Calculated properties

1. BaGeN$_{2}$ in #64: r²SCAN magnitude of the Ge quadrupole coupling constant 21.8 MHz, highest zero-field quadrupole resonance frequency of the Ge nuclei 3.62 MHz